Computed values

HSE06 on r2SCAN geometries gives a Zn atom (bonded to 4 O and 1 H; to 4 O without the defect; 1.78 Å from the defect) at an O vacancy holding one H (charge +1; as H on metal; the missing O was bonded to 4 Zn; nearest metals Zn at 1.7 Å, Zn at 2.0 Å, Zn at 2.2 Å, Zn at 2.7 Å and Zn at 3.2 Å) in amorphous Ga-Zn oxide (Ga:Zn = 1:2) (remark: such values missed their lab check; a learned potential made the glass) a quadrupole coupling C_Q of ⁶⁷Zn of 19.1 MHz. HSE06 on r2SCAN geometries predicts that a Zn atom (bonded to 4 O at 1.92 to 2.11 Å) in amorphous ternary oxide containing indium and zinc in a mole ratio of 1 to 5 (quenched sample no. 5, free of defects) (remark: such values missed their lab check; a learned potential made the glass) has a quadrupole coupling C_Q of ⁶⁷Zn of -24.7 MHz. LAK on r2SCAN geometries gives a Zn atom (bonded to 4 O; 2.30 Å from the defect) at interstitial H (charge +1; as a hydroxyl; nearest metals Zn at 2.3 Å, Zn at 2.5 Å, Ga at 2.7 Å, Ga at 3.0 Å and In at 3.0 Å) in amorphous InGaZnO4 (cooled at 270 K/ps) (remark: such values missed their lab check; a learned potential made the glass) a quadrupole coupling C_Q of ⁶⁷Zn of 26.7 MHz. HSE06 on r2SCAN geometries predicts that a Zn atom (bonded to 4 O at 1.87 to 2.12 Å) in amorphous oxide with a metal composition of In:Ga:Zn = 1:2:1 (quenched sample no. 8, free of defects) (remark: such values missed their lab check; a learned potential made the glass) has a quadrupole coupling C_Q of ⁶⁷Zn of -24.1 MHz.